We ran r2SCAN with HSE06 band edges on the point defect I_S in zinc-blende cadmium(II) sulfide (space group F-43m, no. 216) (dopant-favourable growth limit, (Δμ_I, Δμ_S) = (-1.09, -1.61) eV with respect to the elements) (remark: not converged with the cell's size; not checked against measurements) and found that its formation energy (charge +1, Fermi level at VBM) is -1.41 eV and its formation energy (EF = Eg/2) is -0.35 eV.